crystal & space group & theory & remark & maximum zone-center phonon frequency (no LO-TO splitting) [cm⁻¹] \\
\hline
Ca$_2$O$_6$ScTa & No. 87 & GGA-PBEsol & without LO-TO splitting & 845 \\
ordered In$_{0.5}$Al$_{0.5}$P$_{0.75}$Sb$_{0.25}$ & No. 8 & GGA-PBEsol & without LO-TO splitting & 430 \\
InPdRhZn & No. 216 & GGA-PBEsol & without LO-TO splitting & 193 \\
AgHf$_2$Ir & No. 123 & MACE-MPA-0 (machine-learned potential) & without LO-TO splitting & 157 \\